monoclinic SnGe2S3 (space group No. 11) by rev-vdW-DF2 -> average volume per atom 23 Å^3/atom
rhombohedral MnPd2Al4 (space group No. 166), ferromagnetic (10-10) sheets with alternating magnetization by PBEsol -> computed electronic band gap 0.0 eV
orthorhombic Cs2PdTe2 (space group No. 71) by WC -> ΔE_f -0.9 eV per atom
rhombohedral Cs3MoO3H3 (space group No. 146), uniaxial [1-100] strain of +1% by MACE-MPA-0 (machine-learned potential) -> average volume per atom 22 Å^3/atom
cubic Ba2WTiO6 (space group No. 225) by HSE06 -> elastic-constant Debye temperature T_D 512.5 K
MnTe2 (space group R-3m), -2.4% biaxial strain in the (0001) plane, other dimensions held by r2SCAN+rVV10 -> DOS within ~0.2 eV of E_F 0.404 states/eV per atom, spin polarization ratio near the Fermi energy 64.71 %, largest on-site spin moment 3.605 μB, strain-induced change in total energy 9.881 meV atom⁻¹, mean in-plane stress σ_∥ (positive = tensile) -2.512 GPa [measured: unstrained MnTe2 (pyrite, Pa-3): ordered moment = 5 μB (for Mn)]
WO3 (space group Pbcn), +3.6% uniaxial strain along [001] by PBEsol -> strain-induced change in total energy 2.060 meV atom⁻¹, longitudinal stress in uniaxial tension (+) or compression (−) 2.209 GPa
rhombohedral MgLuPd4In2 (space group No. 166) by mBEEF -> DOS within ~0.2 eV of E_F 0.351 states/eV per atom
tetragonal La2Ru2GaSi (space group No. 99) by PBEsol+DMFT -> largest screened d-shell local moment in the paramagnetic phase 0.060 μB, max. d-shell μ_inst 1.464 μB, mass enhancement m*/m 1.043
tetragonal BaCaBiF (space group No. 129) by SOGGA (remark: doubtful) -> harmonic mean of the directional hole effective masses 0.637 m0
trigonal Ti2ZrS2Se4 (space group No. 156) by HSE06+D3(BJ) (remark: doubtful: it includes the strain energy of another functional's geometry) -> ΔE_f -1.3 eV per atom
tetragonal ordered TiCo2Ga0.5Al0.5 (space group No. 123), P4/mmm ordered phase, 67% dissimilar pairs by PBEsol -> DOS within ~0.4 eV of E_F 0.723 states/eV per atom, spin polarization ratio near the Fermi energy 16.60 %, largest on-site spin moment 0.356 μB, energy per atom referenced to the P4/mmm-ordered phase with 100% unlike pairs 84.44 meV atom⁻¹
tetragonal Ba2OTe (space group No. 129) by PBEsol -> arithmetic mean of the Voigt and Reuss shear moduli 16.76 GPa, Hill Young's modulus E_H 44.03 GPa, stiffness matrix element C11 63.42 GPa, stiffness matrix element C12 46.98 GPa, stiffness matrix element C13 14.98 GPa
monoclinic Pb2CdSn3S6 (space group No. 12), [100] axis strained by -3%, remaining dimensions unchanged by HSE06 -> computed lowest direct band-gap energy E_dir 0.641 eV
tetragonal TiRh4Al5 (space group No. 123), -2.25% (001) biaxial strain, out-of-plane dimension fixed by r2SCAN -> computed electronic band gap 0.0 eV
monoclinic Pb3Te2Br2 (space group No. 12), -1.5% isotropic strain within the (001) plane by PET-MAD-S 1.6 (machine-learned potential) -> strain-induced change in total energy 2.482 meV atom⁻¹, mean in-plane stress σ_∥ (positive = tensile) -0.689 GPa